First-principles data

According to SCAN, tetragonal NaAgGa2Te4 [I-4, #82] (remark: doubtful: the cell and its end members may not have kept one structure) has a ΔE_mix vs. I-42d AgGaTe2 and I-42d NaGaTe2 of 24.01 meV/atom.